1. the gas-phase ligand exchange TaI5 + AlH3 → TaHI4 + AlH2I: ωB97X-D3(BJ) Ta-I distance (reacting bond in the first reactant) 2.61 Å, Ta-I Mayer bond order (reacting bond in the first reactant) 1.26, Hirshfeld charge on the Ta in the first reactant 0.34 e, Al-H distance (reacting bond in the second reactant) 1.59 Å, Al-H Mayer bond order (reacting bond in the second reactant) 0.95, Hirshfeld charge on the Al in the second reactant 0.49 e
2. intermediate in the gas-phase ligand-exchange reaction TaI5 + AlCl3 → TaClI4 + AlCl2I, in the singlet state, with the new bonds and those yet to be cleaved: ωB97X-D3(BJ) Ta-I distance (bond that the reaction breaks) 2.89 Å, Ta-I Mayer bond order (bond that the reaction breaks) 0.66, Al-Cl distance (bond that the reaction breaks) 2.22 Å, Al-Cl Mayer bond order (bond that the reaction breaks) 0.76, Ta-Cl distance (bond that the reaction forms) 2.61 Å, Ta-Cl Mayer bond order (bond that the reaction forms) 0.51